r2SCAN predicts that an O atom (bonded to 2 In and 1 Zn; 2.76 Å from the defect) at an O vacancy holding one H (charge -1; as H on metal; the missing O was bonded to 2 In and 1 Zn; nearest metals In at 2.0 Å, In at 2.1 Å, Zn at 2.7 Å, Zn at 3.5 Å and In at 3.6 Å) in low-density amorphous InGaZnO₄ (5.53 g/cm³) (remark: not checked against measurements; a learned potential made the glass; it may ionize in a larger cell; metals trap two of the electrons, and in HSE06 such forms are almost never as stable as charge +1; without the cell's charged background, about 0.2 eV higher per unit of positive charge; with the core hole its sign may differ) has an initial-state O 1s core-level binding energy shift relative to the O average in the defect-free film of -0.22 eV and an O 1s binding energy shift without final-state effects, relative to the same atom in the absence of the defect of 0.20 eV.